First-principles data

crystal & symmetry & functional & result \\
\hline
La₆Ag₅ & Immm, orthorhombic & r2SCAN & electrons per atom (filled shells, La 5d) 2.2; band centre from the Fermi level (filled shells, La 5d) -1.53 eV; electrons per atom (filled shells, La 4f) 0.1; band centre from the Fermi level (filled shells, La 4f) -1.34 eV; electrons per atom (filled shells, Ag 4d) 9.7; band centre from the Fermi level (filled shells, Ag 4d) -5.12 eV \\
Ba3Au4 & Immm & r2SCAN & energy of formation -0.80 eV/atom \\